In2Al5P7 in P3 was studied in a fit to the RPA's screening (on r²SCAN's bands), where its range-separation parameter μ equals 1.20 Å⁻¹. CaNpIr3In in P-3m1 was studied in r2SCAN meta-GGA, where its magnetic moment per atom equals 0.61 μB/atom. Within r2SCAN meta-GGA, silver iodate (AgIO3) in P2_12_12_1 is found to have a magnetic moment per atom of 0.00 μB/atom. Within HSE06+D3, MnFe2O2F4 in P4_2/mnm is found to have a magnetic moment per atom of 0.00 μB/atom. Within r2SCAN meta-GGA, sodium manganese silicate (Na2MnSiO4) in Pc is found to have a maximum spin polarization of the current over all directions of 0.0 %, a maximum altermagnetic spin splitting of 0.00 eV, an average altermagnetic spin splitting of 0.000 eV and an energy of the lowest non-altermagnetic order relative to the lowest altermagnetic order of -1.3 meV per magnetic atom. Mg2SnS4 in Pnma was studied in HSEsol, where its magnetic moment per atom equals 0.00 μB/atom. Within r²SCAN+rVV10, Tl2Pt3Se4 in P2/m is found to have a magnetic moment per atom of 0.00 μB/atom. BaSb2O4 in C2/c was studied in r2SCAN meta-GGA, where its ρ_calc equals 5.66 g cm⁻³, its E_compound − E_competing phases equals 62 meV/atom and its E_coh equals 4.56 eV/atom. Within r2SCAN meta-GGA, K2FeIO6 in R3 is found to have a ρ_calc of 4.01 g cm⁻³ and an E_coh of 3.70 eV/atom. Within r2SCAN meta-GGA, Mn3Ga4Si3N10 in C2 is found to have an E_form of -0.85 eV/atom. CsMn4Sb3 in P4/mmm was studied in r²SCAN+rVV10, where its magnetic moment per atom equals 0.00 μB/atom. Within r²SCAN+U fit to orders, mean field, Lu2NiMnO6 in P21/c is found to have a mean-field Curie temperature from energy mapping of 126 K.